{"compound": "CsYRuH6", "space_group": "F-43m", "method": "MACE-MPA-0 (machine-learned potential)", "heat of formation [eV atom⁻¹]": -0.23}
{"compound": "BaSnWO6", "space_group": "P312, No. 149", "method": "MS-PBEl", "heat of formation [eV atom⁻¹]": -2.17}
{"compound": "In5P3SO2", "space_group": "Pmm2, No. 25", "method": "MACE-MPA-0+D3(BJ) (machine-learned potential)", "heat of formation [eV atom⁻¹]": -0.55}
{"compound": "Tl2PtBr5Cl", "space_group": "I4mm, No. 107", "method": "WC", "heat of formation [eV atom⁻¹]": -0.93}
{"compound": "luzonite-type InGa3P4", "method": "DFT-PBEsol", "heat of formation [eV atom⁻¹]": -0.33}
{"compound": "ScIrRh6", "space_group": "Fm-3m, No. 225", "method": "PET-MAD-S 1.6 (machine-learned potential)", "heat of formation [eV atom⁻¹]": -0.39}
{"compound": "LiTa3O8", "space_group": "C2/c", "method": "DFT (r2SCAN)", "heat of formation [eV atom⁻¹]": -3.04}
{"compound": "Hg4SnSe3Te2", "space_group": "R3m, No. 160", "method": "TM", "remark": "doubtful: it includes the strain energy of another functional's geometry", "heat of formation [eV atom⁻¹]": -0.15}
{"compound": "Sn2Si3", "space_group": "C2/m, No. 12", "method": "SevenNet-0 (machine-learned potential)", "heat of formation [eV atom⁻¹]": 0.13}
{"compound": "Ti3Ge", "space_group": "Pm-3n, No. 223", "method": "DFT (r2SCAN)", "heat of formation [eV atom⁻¹]": -0.44}
{"compound": "Na2CdCl2Br2", "space_group": "I4/mmm, No. 139", "method": "DFT-PBEsol", "heat of formation [eV atom⁻¹]": -1.35}
{"compound": "BeZn3O4", "space_group": "P-4m2, No. 115", "method": "MACE-MPA-0+D3(BJ) (machine-learned potential)", "heat of formation [eV atom⁻¹]": -1.82}
{"compound": "Sr2Rh", "space_group": "Fm-3m, No. 225", "method": "DFT (r2SCAN)", "heat of formation [eV atom⁻¹]": -0.12}
{"compound": "CaLaIr2", "space_group": "Fm-3m, No. 225", "method": "SevenNet-0 (machine-learned potential)", "heat of formation [eV atom⁻¹]": -0.39}
{"compound": "W2CuNi", "space_group": "Pmm2", "method": "SevenNet-l3i5 (machine-learned potential)", "heat of formation [eV atom⁻¹]": 0.21}
{"compound": "Cs2KLaI6", "space_group": "Fm-3m, No. 225", "method": "PET-MAD-S 1.6+D3(BJ) (machine-learned potential)", "heat of formation [eV atom⁻¹]": -1.97}
{"compound": "CoAuSn4", "space_group": "P4/mmm, No. 123", "method": "DFT-PBEsol", "heat of formation [eV atom⁻¹]": -0.13}
{"compound": "In5As2Sb3", "space_group": "I-4m2", "method": "DFT-PBEsol", "heat of formation [eV atom⁻¹]": -0.10}
{"compound": "Cs3RbTe2", "space_group": "P-4m2, No. 115", "method": "PET-OMAD-S (machine-learned potential)", "heat of formation [eV atom⁻¹]": -1.02}
{"compound": "B2 PdAl", "method": "hybrid DFT (HSE06)", "remark": "doubtful: it includes the strain energy of another functional's geometry", "heat of formation [eV atom⁻¹]": -1.05, "expt.": "PdAl (phase not stated): formation enthalpy -185 kJ/mol"}
{"compound": "BaAu4Sb", "space_group": "F-43m, No. 216", "method": "optB88-vdW", "heat of formation [eV atom⁻¹]": -0.38}
{"compound": "FeCu2Zn4", "space_group": "I4/mmm, No. 139", "method": "DFT (r2SCAN)", "heat of formation [eV atom⁻¹]": 0.09}
{"compound": "Mg2AgGaSe4", "space_group": "I-42m, No. 121", "method": "DFT-PBEsol", "heat of formation [eV atom⁻¹]": -0.81}
{"compound": "Ge4S2SeTe", "space_group": "Cm, No. 8", "method": "DFT-PBEsol", "heat of formation [eV atom⁻¹]": -0.21}
{"compound": "InBiTe2", "space_group": "R3m", "method": "hybrid DFT (HSE06)", "heat of formation [eV atom⁻¹]": -0.25}
{"compound": "Ca4SeSF4", "space_group": "C2/m, No. 12", "method": "DFT-PBEsol", "heat of formation [eV atom⁻¹]": -3.18}
{"compound": "Rb2AsF5", "space_group": "I4mm, No. 107", "method": "DFT-PBEsol", "heat of formation [eV atom⁻¹]": -2.49}
{"compound": "NaAlVO4", "space_group": "I-4, No. 82", "method": "hybrid DFT (HSE06)", "heat of formation [eV atom⁻¹]": -2.64}
{"compound": "SrCaHg2Sn2", "space_group": "P3m1, No. 156", "method": "DFT-PBEsol", "heat of formation [eV atom⁻¹]": -0.63}
{"compound": "CaMgYZn", "space_group": "P4mm", "method": "LAK", "remark": "doubtful: it includes the strain energy of another functional's geometry", "heat of formation [eV atom⁻¹]": -0.19}
{"compound": "Cd3Hg2SSe4", "space_group": "R3m", "method": "r²SCAN+rVV10+SOC", "heat of formation [eV atom⁻¹]": -0.55}
{"compound": "Sc6AlSnC2", "space_group": "Fm-3m, No. 225", "method": "DFT (LDA)", "heat of formation [eV atom⁻¹]": -0.81}